{"compound": "HfWMo2Si8", "space_group": "Cmmm", "method": "DFT-r2SCAN", "density of states within about 0.4 eV of the Fermi level [states/eV per atom]": 0.200}
{"compound": "ScFeAl", "space_group": "Amm2", "system": "neutral Sc on the Al site (next to 2 Al, 4 Fe and 6 Sc), 36-atom simulation cell", "method": "DFT-PBEsol", "density of states within about 0.4 eV of the Fermi level [states/eV per atom]": 0.858, "spin polarisation near the Fermi level [%]": -15.35, "net spin moment of the cell [μB]": 14.19, "largest spin moment on one atom [μB]": 1.733}